DFT results

1. Ag4Zn5 (100) surface (space group I4/mmm, #139), film 16.5 angstroms in thickness: r2SCAN+SOC electron work function 4.18 eV
2. WPt4Cu3 (100) surface (space group I4/mmm, #139), film 9.7 angstroms in thickness: BEEF-vdW electron work function 5.28 eV
3. Y4Zn3Sn (10-10) surface (space group R-3m, #166), film 4.4 angstroms in thickness: HSE electron work function 3.27 eV
4. InSb2Se, neutral Se-on-In antisite in a sheet, 36-atom cell: GGA-PBEsol (remark: doubtful) electron work function 5.35 eV
5. TaMo2 (110) surface (space group P4/mmm, #123), film 6.7 angstroms in thickness: r2SCAN+SOC electron work function 4.68 eV
6. Pd5Sn, (110) surface slab, parent-cubic {111} orientation, with a thickness of about 9 Å: GGA-PBEsol electron work function 5.07 eV
7. SrAu5Zn (space group I-4m2), (100) surface, 7.1 Å film: HSE electron work function 4.39 eV
8. ditantalum silicide (100) surface (space group I4/mcm, #140), film 12.3 angstroms in thickness: r²SCAN electron work function 3.84 eV
9. V7Ru5 (010) surface (space group Cmmm, #65), film 6.3 angstroms in thickness: r²SCAN electron work function 4.77 eV
10. FeNi2 (110) surface (space group I4/mmm, #139), film 5.2 angstroms in thickness: GGA-PBEsol electron work function 4.89 eV
11. ZrMoTe4 (space group Cm, #8), 2D sheet, number of layers: 2: r²SCAN electron work function 5.34 eV
12. MgScCuZn (110) surface (space group F-43m, #216), film 4.5 angstroms in thickness: r²SCAN electron work function 3.88 eV
13. RuP3 (001) surface (space group P-1, #2), film 3.6 angstroms in thickness: SOGGA electron work function 5.05 eV
14. Y4AgAl3, (110) surface slab, thickness ≈ 10 Å, Cd substituted for the outermost Al: HSE electron work function 3.56 eV
15. Fe5Ge (space group P-3m1), (11-20) surface, 4.0 Å film: HSE electron work function 4.47 eV
16. YScSb (100) surface (space group P4/nmm, #129), film 8.6 angstroms in thickness: MS-PBEl electron work function 3.40 eV
17. YbAgBi (10-10) surface (space group P63mc, #186), film 8.3 angstroms in thickness: GGA-PBEsol electron work function 4.18 eV
18. Y2ZrP3 (100) surface (space group I4/mmm, #139), film 5.8 angstroms in thickness: r2SCAN+SOC electron work function 3.69 eV
19. MgNi4P2 (11-20) surface (space group R-3m, #166), film 9.4 angstroms in thickness: r²SCAN electron work function 4.70 eV
20. Sc3CoCu2 (101) surface (space group P4/mmm, #123), film 9.0 angstroms in thickness: LDA electron work function 3.61 eV
21. V2Pd2C (space group R-3m), (10-11) surface, 4.9 Å film: GGA-PBEsol electron work function 4.40 eV
22. Ba2MoO4 (001) surface (space group I4/mmm, #139), film 6.7 angstroms in thickness: HSE (remark: doubtful: the cell, or its vacuum, may be too small for this result) electron work function 1.29 eV
23. Ba6IrPt (10-10) surface (space group R-3, #148), film 11.0 angstroms in thickness: HSE electron work function 2.33 eV
24. TiMnRuAl (110) surface (space group F-43m, #216), film 4.2 angstroms in thickness: MS-B86bl (remark: doubtful) electron work function 4.34 eV